Formula	Space group	Case	Functional	Remark	E$_{form}$ [eV]
AgAu$_5$	#123	neutral C interstitial defect, supercell of 24 atoms, under silver-rich conditions	optB86b-vdW	doubtful: it includes the strain energy of another functional's geometry	4.27
Ba7Al4Ge9	Fmm2	neutral Ba vacancy (13-fold site), 40-atom cell, from the pure elements	PBEsol	-	2.62
SrCu2GeS4	P3221	neutral S interstitial, 24-atom cell, from the pure elements	r²SCAN	-	1.04
Al12 Mo1 Ti1 W2	#25	neutral W vacancy defect (Vac_W) (site 2 of 2), 32-atom cell, chemical potentials of the pure elements	r2SCAN+SOC	doubtful: it includes the strain energy of another functional's geometry	0.73
Al$_2$InY$_5$	#69	neutral antisite Al on the Y sublattice (4-fold site), 32-atom cell, chemical potentials of the pure elements	vdW-DF3-opt1	doubtful: it includes the strain energy of another functional's geometry	0.00
BMg$_2$Pt$_6$	#225	neutral vacant B site, 36-atom cell, chemical potentials of the pure elements	PET-OMat-S (machine-learned potential)	-	1.77
K2LiSb	Cmcm	neutral Li vacancy, 32-atom cell, from the pure elements	r2SCAN+rVV10	doubtful: it includes the strain energy of another functional's geometry	1.60
CuScY	#157	neutral vacant Y site, 27-atom cell, chemical potentials of the pure elements	HSE06	doubtful: it includes the strain energy of another functional's geometry	2.97
Cd6 S1 Se1 Te4	#156	neutral Te vacancy defect (Vac_Te) (site 1 of 4), 36-atom cell, chemical potentials of the pure elements	r²SCAN	-	2.76
AlIn$_2$P$_3$	#20	neutral vacant Al site, 24-atom cell, chemical potentials of the pure elements	HSE06	doubtful: it includes the strain energy of another functional's geometry	6.02
In8N7As	Pm	neutral N vacancy (site 2 of 7), 32-atom cell, from the pure elements	PBEsol	-	1.58
B$_2$HfNi$_2$	#139	neutral antisite Ni on the B sublattice, 25-atom cell, chemical potentials of the pure elements	r²SCAN	-	1.93
ordered Mg$_{0.125}$Hg$_{0.5}$Zn$_{0.375}$S	#156	neutral vacant S site (site 2 of 8), 48-atom cell, chemical potentials of the pure elements	r²SCAN	-	2.74
AlAs$_2$B$_4$P$_3$	#160	neutral vacant Al site, 70-atom cell, chemical potentials of the pure elements	HSE06	doubtful: it includes the strain energy of another functional's geometry	0.97
CaN$_4$Sc$_2$Si	#63	neutral vacant Sc site, 48-atom cell, chemical potentials of the pure elements	optB86b-vdW	doubtful: it includes the strain energy of another functional's geometry	9.89
FeAlF6	P-31c	neutral Al interstitial, 48-atom cell, from the pure elements	r2SCAN+rVV10	doubtful: it includes the strain energy of another functional's geometry	-4.17